Computed values

Compound & System & Method & Remark & Binding energy Eb of the aluminum 2p3/2 level with respect to the vacuum level of the surface without adsorbates (calibrated to one measured line) [eV] \\
\hline
surface-hydroxylated (0001) α-Al₂O₃ (areal density of bridging OH = 15.3 nm⁻²) & Al atom (in C4H10Al; bonded to 2 C, and to 2 O of the surface) of the adsorbed product of the step O-H* + AlEt3 → O-AlEt2* + C2H6, coverage 0.73 per nm² & r2SCAN ΔSCF on r2SCAN+rVV10 geometries & its lab check passed, but had no case like this; its calibration, in a metal, may not carry over; the product may have lower forms & 77.04 \\